DFT results

Crystal  Symmetry  System  Functional  Remark  Result  lab value
LaAlGe  -  (110) film, about 8 Å thick, with In for the outermost Al  PBEsol  -  mean nearest-neighbour distance 2.700 Å; thickness t measured between outermost atomic centres 6.334 Å; nearest-neighbour distance from a substitution site to the rest of the slab 2.681 Å  -
Mn-Fe-Ni compound Mn$_{3}$FeNi$_{12}$  Cmmm, No. 65  neutral V$_{\mathrm{Ni}}$ center (site 3 of 5), 32 atoms per supercell  r2SCAN+rVV10  -  D(E) averaged from about 0.4 eV below to about 0.4 eV above E$_{F}$ 0.613 states/eV per atom; spin polarization around the Fermi energy -38.87 %; M$_{tot}$ per cell 43.39 Bohr magnetons; largest on-site spin moment 3.695 Bohr magnetons  -
Ca$_{5}$Sb$_{3}$ (calcium antimonide)  P6$_{3}$/mcm, No. 193  In$_{\mathrm{Sb}}$ center, 1 out of 12  LDA  -  D(E) averaged from about 0.4 eV below to about 0.4 eV above E$_{F}$ 0.338 states/eV per atom  -
lanthanum antimonide (LaSb)  P4/mmm, No. 123  (110) slab, 11.7-Å-thick slab  r2SCAN  -  calculated energy gap 0.0 eV  bulk LaSb (NaCl type, Fm-3m): band gap 0 eV (a metal, no gap)
MgPb$_{2}$S$_{3}$ (magnesium lead sulfide)  P$\bar{3}$m1, No. 164  (11$\bar{2}$0) slab, 12.0-Å-thick slab  LDA  doubtful: the cells may differ in a second way, such as a distortion that only some of them made, so their differences needn't come from the stated change  calculated minimum direct band gap 1.587 eV  -
Ca$_{5}$Ge$_{3}$ (calcium germanide)  I4/mcm, No. 140  Sb$_{\mathrm{Ge}}$ center (8-fold site), 1 out of 12  AM05  -  D(E) averaged from about 0.4 eV below to about 0.4 eV above E$_{F}$ 0.393 states/eV per atom  -
TaNi$_{2}$S$_{3}$ (tantalum nickel sulfide)  P2$_{1}$/m, No. 11  -  MS-PBEl  -  calculated energy gap 0.0 eV  -
MgScAg$_{2}$F$_{7}$ (magnesium scandium silver fluoride)  Imm2, No. 44  -  LDA  -  calculated largest gap near E$_{F}$ 1.817 eV; calculated E$_{gap}$ (HOMO-LUMO) 1.817 eV  -